DFT results

monoclinic ZrO2 (space group P21/c), Rh on Zr's site, charge -2, spin 1/2, about C1 symmetry, nucleus: O with 3 Zr at 2.08 to 2.15 Å, 2.85 Å from the atom with the most spin
functional: DD-PBE0 on HSE06 geometries
remark: this charge is never the stable one
isotropic ¹⁷O hyperfine coupling a: -3.33 MHz
axial ¹⁷O hyperfine coupling b (A∥ = a + 2b): -1.01 MHz
quadrupole coupling eQVzz/h of ¹⁷O: 2.05 MHz
net spin on the atom (in its Voronoi cell): 0.005 electrons

alpha-Al₂O₃, Y-for-Al substitution paired with an O vacancy defect, charge -1, spin 1/2, about C1 symmetry, nucleus: O with 4 Al at 1.84 to 2.05 Å, 2.99 Å from the atom with the most spin
functional: HSE06
isotropic ¹⁷O hyperfine coupling a: -56.4 MHz
axial ¹⁷O hyperfine coupling b (A∥ = a + 2b): -5.02 MHz
quadrupole coupling eQVzz/h of ¹⁷O: 2.59 MHz
field-gradient asymmetry η: 0.43
net spin on the atom (in its Voronoi cell): 0.042 electrons
net s spin on the atom (in its PAW sphere): 0.006 electrons